Calculated properties

| Compound | Space group | Functional | Remark | Magnetic moment per atom [Bohr magnetons per atom] |
|---|---|---|---|---|
| Zn2TiON2 | Cmc21 | HSE06+D3 | - | 0.00 |
| La$_2$C | R-3m, No. 166 | DFT (PBEsol) | - | 0.00 |
| ZnKP | P6$_3$/mmc, No. 194 | r2SCAN meta-GGA | - | 0.00 |
| tin(II) oxide | Cmce, No. 64 | HSE06+D3 | - | 0.00 |
| σ-Pt$_4$Ta$_{11}$ | - | r2SCAN meta-GGA | - | 0.00 |
| pyrochroite Mn(OH)2 | P-3m1 | r2SCAN meta-GGA | - | 0.00 |
| Al$_4$Fe$_3$Mn$_2$ | I4/mmm, No. 139 | r2SCAN meta-GGA | - | 0.00 |
| AlGa$_2$Pt$_2$ | P-3m1, No. 164 | r2SCAN meta-GGA | - | 0.00 |
| ZnV$_7$ | R-3m, No. 166 | r2SCAN meta-GGA | the magnetic order is undecided | 0.06 |
| VAsO$_4$ | Pbcn, No. 60 | r²SCAN+rVV10 | - | 0.00 |
| CuY$_4$Te$_3$ | Cmcm, No. 63 | r2SCAN meta-GGA | - | 0.00 |
| Y$_3$Te$_4$ | I4/mmm, No. 139 | r2SCAN meta-GGA | - | 0.00 |
| Bi$_3$ZnPd$_{12}$ | P4/mmm, No. 123 | r2SCAN meta-GGA | - | 0.00 |
| Ba7PbCu24O32 | Fmmm | r²SCAN+U | - | 0.00 |
| BaSrAuSi3 | Fmmm | r2SCAN meta-GGA | - | 0.00 |
| NiFe$_2$B | I-4, No. 82 | r2SCAN meta-GGA | - | 1.39 |